{"compound": "AuPtLa2Ge4", "space_group": "P-1", "method": "mBEEF", "remark": "doubtful: it includes the strain energy of another functional's geometry", "formation energy [eV/atom]": -0.92}
{"compound": "Ag5MgCa", "space_group": "I-4m2", "method": "PBEsol", "formation energy [eV/atom]": -0.22}